Simulation summary

Q: What does r2SCAN give for the 12 O atoms (those within 4 Å of the defect) at an O vacancy (charge 0; the missing O was bonded to 1 In, 1 Ga and 2 Zn; nearest metals Ga at 1.5 Å, In at 2.0 Å, Zn at 2.1 Å, Zn at 2.8 Å and Zn at 2.9 Å) in amorphous oxide with a metal composition of In:Ga:Zn = 5:1:6 (remark: not checked against measurements; a learned potential made the glass)?
A: The mean O 1s ΔBE (initial state, same atoms, defective minus defect-free) is -0.11 eV.

Q: What does detailed balance with unit sticking on optB88-vdW//rev-vdW-DF2 give for adsorbed AlH2Cl on Al-terminated RuAl(100) (remark: the same calculation in rev-vdW-DF2 missed its lab check on binding energies)?
A: The log10 of the thermal desorption rate constant k_des in s⁻¹ at 200 °C is -7.4, the log10 of the thermal desorption rate constant k_des in s⁻¹ at 300 °C is -3.1 and the log10 of the thermal desorption rate constant k_des in s⁻¹ at 400 °C is -0.1.

Q: What does RPBE give for a single W adatom on W(110) (remark: the same calculation in r2SCAN+rVV10 missed its lab check on metal adatoms)?
A: The adsorption energy relative to the free atom (negative = bound) is -6.520 eV.

Task: estimate the PBEsol on HSE06 geometries result for the V_O–V_O pair in A-type lanthanum oxide (charge +1, spin 1/2, on the O site with 6 La at a mean 2.73 Å and the O site with 4 La at a mean 2.39 Å, about Cs symmetry, nucleus: O with 6 La at 2.59 to 2.82 Å, 2.59 Å from the atom with the most spin).
Answer: ¹⁷O hyperfine coupling (Axx + Ayy + Azz)/3 -4.94 MHz, ¹⁷O dipolar hyperfine coupling T (A∥ = a_iso + 2T) -0.88 MHz, electric quadrupole interaction constant eQV_zz/h of O-17 0.48 MHz and atomic spin population (Voronoi partitioning) 0.007 electrons

Q: What does r²SCAN+rVV10 give for a free-standing (110) slab of tetragonal (P42/nmc) Hf0.5Zr0.5O2 with 6 cation layers (clean film at a biaxial strain of -1.5%, Hf planes alternating with Zr planes, indexed to a 3.6 × 3.6 × 5.2 Å bulk cell) (remark: not checked against measurements; it may have no barrier to the lower form; only metastable)?
A: The surface energy (mean of both faces, relative to the equally strained crystal) is 2.10 J/m², the excess energy over the strain-free bulk monoclinic polymorph (P21/c) is 671.7 meV per cation, the excess energy over the most stable geometry identified for the same slab is 118 meV per cation and the absolute electrostatic potential energy difference between the vacuum regions on either side of the slab is 0.01 eV.

Task: estimate the r²SCAN+rVV10 result for single K atom on free-standing ML 1H-MoSe2 with a pair of nearest-neighbour vacant Se columns (adsorbed state, 77-atom supercell of the sheet).
Answer: ε_HOMO relative to E_vac on the atom's side -4.48 eV and ε_LUMO relative to E_vac on the atom's side -4.01 eV

Q: What does HSE06 give for the V_Si–V_N pair in beta-silicon nitride (N site type: 3 × Si at mean 1.73 Å, spin polarization 2 μB at q = +1 and 1 μB at q = 0) (remark: such values missed their lab check)?
A: The structural relaxation energy of the q = +1 state from the atomic positions of the q = 0 state is 0.73 eV, the Huang–Rhys factor S for relaxation in charge state +1 from the geometry of charge state 0 is 11, the ħΩ (charge +1, +1/0 configuration coordinate) is 52 meV, the structural relaxation energy of the q = 0 state from the atomic positions of the q = +1 state is 0.84 eV, the Huang–Rhys factor S for relaxation in charge state 0 from the geometry of charge state +1 is 14 and the ħΩ (charge 0, +1/0 configuration coordinate) is 52 meV.

Task: estimate the optB88-vdW//r²SCAN+rVV10 result for dicarbonyl(methylcyclopentadienyl)(nitrosyl)molybdenum adsorbed on amorphous TiO2 with 4.1 OH per nm² (1.46 nm² cell) (remark: not checked against measurements; one patch of a glass that a learned potential made).
Answer: E_ads of the molecule (negative = bound) -1.12 eV

Q: What does ωB97M-V/SMD//B3LYP-D4 with 12 explicit outer waters give for the formation of [WO(O2)3]²⁻ and 2 H2O from [WO(O2)2(OH)2]²⁻ and H2O2 in aqueous solution (ligand, in any protonation state: peroxide) (remark: not checked against measurements, and ωB97M-V/SMD's mean absolute error on binding constants is 1.8 log units)?
A: The base-10 logarithm of the equilibrium constant at 25 °C is 4.1 and the standard molar Gibbs energy of reaction at 25 °C is -23.6 kJ mol⁻¹.

Task: estimate the LAK on r²SCAN geometries result for hexagonal GaN (P63mc) with Se substituting for 2.78% of the N atoms (1.2×10²¹ cm⁻³) (periodically repeated neutral dopants, lattice constants fixed at the undoped r2SCAN values, no SOC) (remark: not checked against measurements).
Answer: εF − εc for rigid undoped-host bands at matched electron concentration 1.299 eV and Fermi-level density of states N(EF) for the same number of electrons in rigid host bands 2e+21 per eV per cm³

Q: What does ωB97M-V//r²SCAN+rVV10 give for hexafluoroacetylacetone (enol) adsorbed on amorphous HfO2 with 6.7 OH per 100 Å² of surface (A = 1.19 nm² per cell) (remark: not checked against measurements; one patch of a glass that a learned potential made)?
A: The E_ads of the molecule (negative = bound) is -1.28 eV.

Q: What does HSE06 give for an O vacancy near the interface of amorphous SiO2 on amorphous InGaZnO4 (1.2 Å into the amorphous InGaZnO4 from interface 2, at a site bonded to 3 In, Fermi level at the VBM of amorphous InGaZnO4, against O2 molecules) (remark: one site in one model; an unsure charge correction; not checked against measurements)?
A: The E_f (q = -1) is 6.79 eV.

Q: What does RPBE//rev-vdW-DF2 give for AlH(hfac)* → AlH* + hfac* on the Ir(111) surface (hfac: hexafluoroacetylacetonate) (remark: a bond is so stretched that an adsorbate may be little more than its pieces)?
A: The ETS − EIS, with the adsorbed reactant as initial state is 1.76 eV.

Task: estimate the optB88-vdW//rev-vdW-DF2 result for cleavage of oxygen from surface-bound CH3CCHC(CH2)O, with CH3CCHCCH2 and O both staying adsorbed, on θ-CuAl2(001) terminated by aluminum (remark: not checked against measurements).
Answer: surface reaction energy ΔE, each adsorbate in its own cell -1.38 eV

Q: What does ωB97X-D3(BJ) give for gaseous WI6⁺ (doublet, rearranged, cation of: tungsten hexaiodide)?
A: The net Hirshfeld charge on the W atom is 0.23 e, the algebraically smallest Hirshfeld charge of an individual iodine atom is 0.09 e, the max. Hirshfeld charge on one I atom is 0.22 e, the unpaired spin population on tungsten from Hirshfeld analysis is 0.75, the lowest spin population on an individual iodine atom from Hirshfeld analysis is 0.00 and the max. Hirshfeld spin on any one I atom is 0.09.

Q: What does r2SCAN give for an O atom (bonded to 3 In; 1.42 Å from the defect) at interstitial H (charge +1; as a hydroxyl; nearest metals In at 2.5 Å, In at 2.6 Å, In at 2.7 Å, In at 2.7 Å and In at 2.7 Å) in amorphous In2O3 (remark: such values missed their lab check; a learned potential made the glass)?
A: The ¹⁷O quadrupolar coupling constant C_Q is 3.05 MHz and the quadrupolar asymmetry is 0.20.